Simulation summary

Within ωB97X-D3(BJ), gaseous SnF(NH2)3⁻ (doublet, anion of: triamidofluorotin) is found to have a largest N-Sn-N angle of 108 degrees.